Simulation summary

We ran DFT-r2SCAN on NaLiTiO3 (space group C2/c) and found that its theoretical density is 3.09 g cm⁻³, its E_compound − E_competing phases is 43 meV/atom and its cohesion energy is 5.37 eV per atom.

When mercury pyroantimonate pyrochlore is calculated with DFT-r2SCAN, the theoretical density is 8.94 g cm⁻³, the E_compound − E_competing phases is -58 meV/atom and the cohesion energy is 3.53 eV per atom.

We ran DFT-HSE06 on lithium orthogermanate (Li4GeO4) (space group Pc) and found that its theoretical minimum direct band gap is 5.97 eV.

We ran r²SCAN+D4 on Ti2RhIrBi2 (space group I-42d) and found that its cell volume per atom is 20.2 Å³/atom.

We ran r²SCAN+rVV10 on Gd2NCl2 (space group P3m1) and found that its cell volume per atom is 21.2 Å³/atom.

We ran r²SCAN+rVV10 on gadolinium triiodide (GdI3) (space group R-3) and found that its formation energy from the elements is -1.59 eV per atom. In experiments on it, the formation enthalpy is -594 kJ/mol (298 K).

We ran DFT-PBEsol on Ba2CuF6 (space group Cmce) and found that its theoretical density is 5.61 g cm⁻³.

We ran DFT-PBE on Re3S3I2Cl (space group P-1) and found that its formation energy from the elements is -0.49 eV per atom.

When HfRu11 (space group P-62m) is calculated with DFT-r2SCAN, the theoretical bandgap is 0.00 eV.

We ran r²SCAN+U on Cs4NiO2Br3 (space group P-1) (remark: the magnetic order is undecided) and found that its max. atomic moment is 0.81 μB, its magnetization is 0.03 T and its ferromagnetic stabilization energy relative to the lowest competing magnetic order is 0.0 meV per magnetic atom.

We ran DFT-PBE on CsNdTe2 (space group P63/mmc) (remark: 4f levels left out) and found that its theoretical minimum direct band gap is 1.94 eV.

We ran DFT-r2SCAN on BaLa2I8 (space group C2/m) and found that its theoretical density is 5.30 g cm⁻³, its E_compound − E_competing phases is 74 meV/atom and its cohesion energy is 3.60 eV per atom.

When YCrO3 (space group Pnma) is calculated with DFT-PBE, the theoretical minimum direct band gap is 1.54 eV.

We ran DFT-r2SCAN on Ba2Pd2Pb (space group Fdd2) and found that its cell volume per atom is 29.1 Å³/atom.

When RbSb2O5F (space group Cm) is calculated with r²SCAN+rVV10, the total magnetic moment per atom is 0.00 Bohr magnetons per atom.

We ran DFT-r2SCAN on PbPt2O6 (space group C2/c) and found that its total magnetic moment per atom is 0.00 Bohr magnetons per atom.